Simulation summary

r2SCAN gives AgGaTeSe [Cc] (temperature: 300) a lattice thermal conductivity in its best direction at 300 K by the Boltzmann equation in r2SCAN of 1.07 W/(m K), a mean lattice thermal conductivity with one isotope of each element at 300 K by the Boltzmann equation in r2SCAN of 1.03 W/(m K), a share of the heat-carrying phonons' scattering that is by four-phonon collisions at 300 K by the Boltzmann equation in r2SCAN of 22.0 %, a free path beyond which half of the heat is carried at 300 K by the Boltzmann equation in r2SCAN of 27.6 nm, a lattice thermal conductivity along a at 300 K by the Boltzmann equation in r2SCAN of 1.03 W/(m K) and a lattice thermal conductivity along b at 300 K by the Boltzmann equation in r2SCAN of 1.00 W/(m K).
r2SCAN gives SnHfO4 [#65] a lattice thermal conductivity in its best direction at 300 K by the Boltzmann equation in r2SCAN of 46.49 W/(m K).
r2SCAN predicts that CuAu-ordered InAlAs2 [P-4m2] has a lattice thermal conductivity in its best direction at 300 K by the Boltzmann equation in r2SCAN of 27.98 W/(m K).
r²SCAN+rVV10 predicts that defect chalcopyrite Ga2ZnS4 [#82] has a lattice thermal conductivity in its best direction at 300 K by the Boltzmann equation in r2SCAN of 17.59 W/(m K).
r²SCAN+rVV10 gives RhSbSe [#198] a lattice thermal conductivity in its best direction at 300 K by the Boltzmann equation in r2SCAN of 18.15 W/(m K) and a rise in the lattice thermal conductivity in r2SCAN with dispersion forces at 300 K with one isotope of each element of 5.3 %.
r2SCAN gives Cd7CaO8 [#187] a lattice thermal conductivity in its best direction at 300 K by the Boltzmann equation in r2SCAN of 17.93 W/(m K).
r2SCAN predicts that Zn2MgS3 [#36] has a lattice thermal conductivity in its best direction at 300 K by the Boltzmann equation in r2SCAN of 16.80 W/(m K) and a rise in the lattice thermal conductivity in r2SCAN at 300 K with one isotope of each element of 2.95 %.
r2SCAN predicts that CaLa4Si3O13 [P63] has a lattice thermal conductivity in its best direction at 300 K by the Boltzmann equation in r2SCAN of 2.03 W/(m K).
r2SCAN gives HgZnS2 [R3m] a lattice thermal conductivity in its best direction at 300 K by the Boltzmann equation in r2SCAN of 2.00 W/(m K).
r2SCAN predicts that Nb2MgBa3O9 [#164] has a lattice thermal conductivity in its best direction at 300 K by the Boltzmann equation in r2SCAN of 5.31 W/(m K).
r²SCAN+rVV10 predicts that Hg2SnSe4 [I-4] has a lattice thermal conductivity in its best direction at 300 K by the Boltzmann equation in r2SCAN of 1.07 W/(m K).
r2SCAN predicts that CuZn2AlTe4 [I-42m] has a lattice thermal conductivity in its best direction at 300 K by the Boltzmann equation in r2SCAN of 11.32 W/(m K).